Formula; Space group; System; Functional; Remark; Result
AsCa2Rh3; R-3m, No. 166; -; rev-vdW-DF2; -; density of states within about 0.4 eV of the Fermi level 0.555 states/eV per atom
GaTl8; C2/m, No. 12; -; PBEsol; -; volume 27.5 Å³ per atom
BiHgPSr2; P2_1/m, No. 11; neutral vacant strontium site (VSr) (3-fold site), 30-atom cell, from the pure elements; AM05; doubtful: it includes the strain energy of another functional's geometry; formation energy 4.42 eV
CaPb2; Pnma, No. 62; -; PBEsol; -; volume 29.8 Å³ per atom
S5Se3Zn8; Pmm2, No. 25; neutral selenium on the sulfur site (SeS) (site 3 of 3), 32-atom cell; PBEsol; -; "computed widest gap near the Fermi level 1.452 eV; computed gap between filled and empty levels 1.452 eV"
CuRh4(110) surface; I4/m, No. 87; 8.4 Å film; HSE06; -; work function 4.59 eV
Sn4Cd4S4Te3Se; Fmm2; -; r2SCAN; -; mean distance from Te to its 6 nearest neighbours 3.059 Å
AgW5(100) surface; Cmmm, No. 65; 9.1 Å film; WC; -; work function 4.77 eV
BaS4Sr3; P6_3/mmc, No. 194; -; MACE-MPA-0 (machine-learned potential); -; formation energy -2.01 eV per atom
Ca6LaTe8; I4/mmm; neutral H interstitial, 30-atom cell, from the pure elements; PBEsol; -; formation energy 0.02 eV
MgPdZr; P31m, No. 157; neutral vacant palladium site (VPd) (9-fold site), 27-atom cell, from the pure elements; r2SCAN+D3(BJ)+SOC; doubtful: it includes the strain energy of another functional's geometry; formation energy 3.05 eV
O4Pt3(111) surface; Pm-3n, No. 223; 4.8 Å film; SevenNet-0 (machine-learned potential); -; surface energy 1.03 J/m²
Ni3Sn(10-10) surface; P6_3/mmc, No. 194; 13.6 Å film; r2SCAN+rVV10; -; density of states within about 0.2 eV of the Fermi level 0.875 states/eV per atom
Al3Ti8; C2/m, No. 12; neutral vacant aluminum site (VAl) (next to 12 Ti), 33-atom cell, Al-rich; PBEsol; -; formation energy 3.44 eV
Mg2Pb3Pd8SnY2; Cm, No. 8; -; SevenNet-0 (machine-learned potential); -; "transverse speed of sound in a polycrystal 1.082 km/s; elastic Debye temperature 136.4 K"
Al3MoSc2Ti2; F222, No. 22; -; MVS; -; computed band gap 0.00 eV
Hf2PdPt3; -; (110)-cut slab, about 7 Å thick; HSE06; -; work function 4.37 eV
HfTiWGe6; P2; neutral Ge vacancy (next to 5 Ge, 1 Hf, 1 Ti and 3 W), 36-atom cell, from the pure elements; HSE06; doubtful: it includes the strain energy of another functional's geometry; formation energy 1.57 eV
FeCo4; I4/m; -; EAM (force field); -; volume 11.2 Å³ per atom
InAlN2; Pmn21; neutral N vacancy (site 2 of 4), 32-atom cell; r2SCAN+D4; -; computed gap between filled and empty levels 0.000 eV
Cd4MgS3TeSe; Cm; -; SevenNet-0 (machine-learned potential); -; volume 28.2 Å³ per atom
Ba2FeO6W double perovskite; Fm-3m, No. 225; bismuth dopant on an iron site (BiFe), 1 in 4; r2SCAN+rVV10; doubtful: the run may have ended in a false, metastable or unconverged electronic or spin state; substitution energy 3.41 eV
AlGe2In2RhY3; Ama2, No. 40; -; PBEsol; -; volume 20.6 Å³ per atom
Mo3S6Se2V; Cm, No. 8; neutral vanadium on the molybdenum site (next to 6 S), 24-atom cell; r2SCAN+rVV10; -; "density of states within about 0.4 eV of the Fermi level 0.271 states/eV per atom; spin polarisation near the Fermi level -26.35 %; net spin moment of the cell 2.178 μB; largest spin moment on one atom 0.725 μB"